crystal	case	functional	remark	result
gaseous Cr(C13H15)2 (C13H15 has SMILES CC(C)(C)[c-]1ccc2ccccc21)	from the crystal, s.g. P21/c, 2 f.u./primitive cell	rev-vdW-DF2	-	electric dipole moment 0.00 D; lowest vibrational frequency in the harmonic approximation 18 cm⁻¹; mean bond length ⟨d(Cr–C)⟩ 2.298 Å
gaseous Pt(SiHCl2)(acac)	acac: acetylacetonate	ωB97X-D3(BJ)	-	electric dipole moment 2.97 D
gaseous Pt(NH2)Cl(CO)2	-	ωB97X-D3(BJ)	-	electric dipole moment 4.24 D
gaseous Cr(CO)4(NMe3)	name: tetracarbonyl(trimethylamine)chromium	ωB97M-V without VV10//ωB97X-D3(BJ)	-	electric dipole moment 7.29 D
gaseous Ru(acac)(CH3)(CO)2	acac: acetylacetonate	ωB97X-D3(BJ)	-	electric dipole moment 3.52 D
gaseous Ir(MeCp)Cl2	-	ωB97X-D3(BJ)	-	electric dipole moment 8.12 D
gaseous MnC15H38N4Si2, the monomer of Mn2(C9H20N3)2(hmds)2 (C9H20N3 has SMILES CCN(CC)C(=[N-])N(CC)CC)	from the crystal, s.g. P-1, 2 f.u./primitive cell	rev-vdW-DF2	the crystal's bond lengths may be wrong, to judge by measurements	electric dipole moment 3.13 D
gaseous Al2Mg(acac)4(OiPr)4	from the crystal with space group Ccce, 2 formula units per primitive cell	rev-vdW-DF2	-	electric dipole moment 0.01 D; lowest vibrational frequency in the harmonic approximation 17 cm⁻¹; mean bond length ⟨d(Al–O)⟩ 1.904 Å; mean bond length ⟨d(Mg–O)⟩ 1.955 Å; mean bridged Al-Mg distance 2.921 Å